When CaMgCu<sub>2</sub>As<sub>2</sub> in P-3m1, #164 is calculated with DFT (PBEsol), the near-Fermi-level density of states (DOS, window half-width ≈ 0.2 eV) is 0.070 states/eV per atom.